Simulation summary

crystal  space group  system  theory  remark  result  lab value
Ga₇PSb₆  P1, #1  neutral V_Ga defect (site 1 of 7), 28-atom cell  DFT (r2SCAN)  -  mean radial displacement of the defect's first coordination shell (positive outward) -0.211 angstrom; largest atomic shift in the host crystal 0.309 angstrom  -
CaPt₄Ge₂(001) surface  P4₂/mnm, #136  5.9 Å film  hybrid DFT (HSE06)  -  WF 4.39 eV  -
WRh3  C2/m  -  DFT (r2SCAN)  -  density of states within about 0.4 eV of the Fermi energy 0.688 states/eV per atom  -
Ta₄AlC₃ MAX phase  -  O_C defect (site 2 of 2), 4.17% O  r²SCAN+D3(BJ)  -  density of states within about 0.4 eV of the Fermi energy 0.316 states/eV per atom  -
Cu2Ni3Ge2  R-3m  neutral C interstitial, 28-atom cell, from the pure elements  SOGGA  doubtful: it includes the strain energy of another functional's geometry  formation enthalpy 2.56 eV  -
cubic barium disilicide  -  -  WC  -  computed energy gap between occupied and unoccupied states 0.000 eV  -
Fr₂Ag₂HfSe₄  C2, #5  Au_Ag defect (site 1 of 2), 1 in 8  DD-RSH-CAM  -  computed width of the largest electronic gap close to EF 3.113 eV; computed energy gap between occupied and unoccupied states 3.113 eV  -
yttrium disilicide(101̄1) surface  P6/mmm, #191  10.4 Å film  MS-PBEl  -  WF 3.86 eV  YSi2 (phase not stated): work function 3.48 eV (thermionic emission)
MgPb₇Se₄S₄  Cm, #8  -  DFT (r2SCAN)  -  ΔHf -0.76 eV atom⁻¹  -
Ag₆InSb  P4/mmm, #123  neutral Inᵢ defect, 32-atom cell  DFT-LDA  -  density of states within about 0.4 eV of the Fermi energy 0.280 states/eV per atom  -
CoP₂O₇  C2, #5  S_O defect (site 1 of 4), 1 in 21  hybrid DFT (HSE06)  -  computed width of the largest electronic gap close to EF 1.278 eV; computed energy gap between occupied and unoccupied states 0.180 eV; net spin magnetisation per cell 13 Bohr magnetons; maximum spin magnetic moment on a single atom 3.296 Bohr magnetons  -
Fr₂BiF₆  -  film, in (101̄1) orientation,, about 8 Å thick (on the ordered crystal's own axes)  DFT (PBEsol)  -  lattice constant a 6.578 angstrom; unit cell dimension b 15.32 angstrom; mean NN distance 2.365 angstrom; separation of the outermost nuclei along the surface normal 6.468 angstrom  -
TaWMo₂C₄  P3m1, #156  neutral V_Ta defect, 32-atom cell, from the pure elements  BLYP  doubtful: it includes the strain energy of another functional's geometry  formation enthalpy 3.13 eV  -
Nb₂WSi₆  C222, #21  neutral V_W defect, 36-atom cell  DFT (PBEsol)  -  density of states within about 0.4 eV of the Fermi energy 0.322 states/eV per atom  -
BaSrZn₂SiSn(112̄0) surface  P3m1, #156  8.9 Å film  hybrid DFT (HSE06)  doubtful: this k-mesh is coarse for a metal  electron affinity 2.86 eV  -
Nb₈AsP₇  Amm2, #38  Bi_P defect (site 3 of 5), 1 in 14  DFT (r2SCAN)  -  substitutional energy 3.87 eV  -